formula; case; theory; remark; result
a-InGaZnO4 model prepared by cooling at 3 K/ps; "H atom (neighbours Ga at 1.61 Å (which has 3 O), In at 1.99 Å (5 O); nearest O at 2.52 and 2.74 Å) at an O vacancy holding one H (charge +1; as H on metal; the missing O was bonded to 2 In and 1 Ga; nearest metals Ga at 1.8 Å, In at 2.0 Å, In at 2.4 Å, Zn at 3.2 Å and Zn at 3.3 Å)"; HSE06 on r2SCAN geometries; "such values missed their lab check, which had only other elements; a learned potential made the glass"; "quadrupolar coupling C_Q(²H) 0.075 MHz; electric-field-gradient (EFG) asymmetry η 0.37"
methyl-functionalized amorphous SiO2 (model of SiOCH) with 2.8 Si-CH3/nm² and 1.4 OH/nm²; "reaction BuCHCH2 → C6H12(CH3)* (in which the surface's Si-C bond parts, with what it took from the surface in brackets; BuCHCH2 = 1-hexene), surface cell area 1.45 nm², p = 10 Pa"; transition-state theory on rev-vdW-DF2//r2SCAN+rVV10; "this method missed its lab check on sticking probabilities; one patch of a glass that a learned potential made; the slab may have a lower form; with estimated vibrations"; decadic logarithm of the rate coefficient in s⁻¹ for reaction out of the adsorbed state at 250 °C -21.2